DFT results

## α-cristobalite SiO2(101) surface with 4.9 single silanol groups per nm², band of the antisymmetric deformation of CH3 bonded to O (2 modes per cell) at the reacting site after the step O-HfCl3* + MeOH → O-HfCl2(OMe)* + HCl (earlier: HfCl4 binds at O-H and loses Cl as HCl), cell area 1.6 nm²
rev-vdW-DF2 results
remark: not checked against measurements; the product may have lower forms
absolute IR intensity A per cell (E-field perpendicular to the surface): 4.7 km/mol